1. NbNi₂Si₂(1 1 6) surface in No. 139, nonmagnetic calculation: r²SCAN specific surface energy 2.04 J/m2
2. Au₂CuAl(0 1 1) surface in No. 25: PBEsol specific surface energy 1.09 J/m2
3. Nb₁₂SnSi₅C₆(112̄0) surface in No. 189: r²SCAN specific surface energy 1.96 J/m2
4. Cs₁₁NaMg₂Ge₁₆(1 1 1) surface in No. 4: r²SCAN (remark: may be polar) specific surface energy 0.22 J/m2
5. CaBi₂O₆(0001) surface in No. 162: r²SCAN specific surface energy 0.72 J/m2
6. KGd₂H₂S₂(011̄5) surface in No. 166: r²SCAN specific surface energy 0.51 J/m2
7. NaAgMoO₄(0 0 1) surface in No. 74, alternate slab termination: r²SCAN (remark: may be polar) specific surface energy 0.93 J/m2
8. hexagonal ZrP in P63/mmc, (10-13) surface: r²SCAN specific surface energy 1.66 J/m2